Simulation summary

Compound & Symmetry & Method & Remark & ε(0) \\
\hline
AuGeP & R3m & GGA-PBEsol & doubtful & 14.5 \\